Computed values

According to r2SCAN+rVV10, monoclinic GeS3 in P2_1/m, monoclinic has a net magnetization of 0.0 μB/atom.
According to r2SCAN+rVV10, RuMo7Se16 in P1 has a bulk modulus of 47 GPa.
At the r2SCAN level, orthorhombic Cu2HgSiSe3S in Pmn2_1, orthorhombic shows a ρ of 5.98 g/cc, a ΔE vs. competing phases of 8 meV atom⁻¹ and a cohesive energy of 3.32 eV atom⁻¹.
According to r2SCAN, the He interstitial in orthorhombic zirconium diphosphide in Pnma, orthorhombic (remark: in a cell of 24 atoms) has an Eb of one added He atom of -2.81 eV and a relaxation volume of one He interstitial of 6.3 Å3.
According to r2SCAN, a neutral Te vacancy in orthorhombic silicon monotelluride in Cmc2_1, orthorhombic has a net moment change per monovacancy (ΔM_vac) of 0.00 Bohr magnetons.
At the r2SCAN+rVV10 level, cubic ScAu2In in Fm-3m, cubic shows a ρ of 12.20 g/cc, a ΔE vs. competing phases of 8 meV atom⁻¹, a cohesive energy of 4.31 eV atom⁻¹ and a density of states at the Fermi level of 0.42 per eV per atom.
At the the study of a defect (r2SCAN+rVV10, along one configuration coordinate) level, a K-on-Ra substitution in orthorhombic Ra4GeSiS8 in Pmc2_1, orthorhombic shows a HR factor of the defect of 36.1.
At the r2SCAN+rVV10 level, ternary skutterudite Ge3Ir2S3 in R-3, rhombohedral shows a ρ of 8.09 g/cc, a ΔE vs. competing phases of -100 meV atom⁻¹ and a cohesive energy of 5.17 eV atom⁻¹. As measured, IrGe1.5S1.5 (alloy, skutterudite-type) has a density of 8.12 g/cm³ (298 K, X-ray diffraction).
At the r2SCAN level, Mg31PtC48 in Cm shows a cell volume per atom of 11 Å³/atom.
At the r2SCAN level, the He interstitial in orthorhombic Rh2As in Pnma, orthorhombic shows an Eb of one added He atom of -3.25 eV, a relaxation volume of one He interstitial of 13.9 Å3 and a net cell magnetic moment change ΔM for one added He atom of 0.00 Bohr magnetons.
At the r2SCAN level, the orthorhombic Mn3Fe3Cu2 (112) surface in Pmmm, orthorhombic shows a work function Φ of 4.6 eV.
According to r2SCAN, monoclinic V15RuP64 in C2, monoclinic has a net magnetization of 0.0 μB/atom.